DFT results

When Rb2SrMgH6 (#225) is calculated with DFT (r2SCAN), the n(Rb 4p) per atom summed over filled states is 6.0, the occupied Rb 4p band centre relative to the VBM is -10.27 eV, the n(H 1s) per atom summed over filled states is 1.7 and the occupied H 1s band centre relative to the VBM is -1.08 eV.
We ran r2SCAN+rVV10 on TlAuI2Cl2 (#15) and found that its n(Tl 6s) per atom summed over filled states is 2.0, its occupied Tl 6s band centre relative to the VBM is -3.55 eV, its n(Tl 6p) per atom summed over filled states is 0.8, its n(Au 5d) per atom summed over filled states is 9.2, its occupied Au 5d band centre relative to the VBM is -4.18 eV and its n(I 5p) per atom summed over filled states is 5.1.